DFT results

Q: What does r²SCAN give for CuNiV2O7 (Cc) (remark: doubtful)?
A: The hole mass (harmonic mean over directions) is 2.104 m_e.